RuCu4Al10 (I4/mmm)
functional: vdW-DF2
electronic density of states near the Fermi level (within about 0.4 eV): 0.371 states/eV per atom

Ta2Se, ultrathin sheet
functional: LDA
electronic density of states near the Fermi level (within about 0.4 eV): 0.627 states/eV per atom

La3Pt3P2 (Cmcm)
functional: r2SCAN+SOC
electronic density of states near the Fermi level (within about 0.4 eV): 0.441 states/eV per atom

La2Cu4Ge3As (P4mm), silicon replacing germanium (SiGe) (site 1 of 3), 1 in 9
functional: r2SCAN+SOC
electronic density of states near the Fermi level (within about 0.4 eV): 0.212 states/eV per atom

FeCoP4 (P2/m), neutral missing iron atom (VFe), 24-atom cell
functional: r²SCAN
electronic density of states near the Fermi level (within about 0.4 eV): 0.187 states/eV per atom
spin polarization near the Fermi level: 15.59 %
total magnetization of the cell: 1.03 μ_B
maximum spin magnetic moment on a single atom: 0.454 μ_B

C15 YbRh2, neutral missing ytterbium atom (VYb), 24-atom cell
functional: r²SCAN
remark: 4f moments left out
electronic density of states near the Fermi level (within about 0.4 eV): 1.020 states/eV per atom
spin polarization near the Fermi level: -14.03 %
maximum spin magnetic moment on a single atom: 0.212 μ_B

BaGa4 (I4/mmm)
functional: HSEsol
remark: doubtful
electronic density of states near the Fermi level (within about 0.4 eV): 0.203 states/eV per atom

In8Sn3 (C2/m)
functional: vdW-DF
electronic density of states near the Fermi level (within about 0.4 eV): 0.453 states/eV per atom